Simulation summary

At the r2SCAN level, a (010)-oriented surface of NaSO₂Br (space group P2₁/m, #11) (8.2 Å thick film) shows an electron affinity of 4.85 eV.
According to PBEsol, a (100)-oriented surface of UNCl (space group P4/nmm, #129) (3.8 Å thick film) (remark: doubtful) has a calculated E_g of 0.00 eV.